Calculated properties

1. Ca2MgAl2Se6 in P1: rSCAN (remark: doubtful: it includes the strain energy of another functional's geometry) ΔH_mix relative to Mg3Al2Se6 (R3) and Ca3Al2Se6 (R3) 25.83 meV atom⁻¹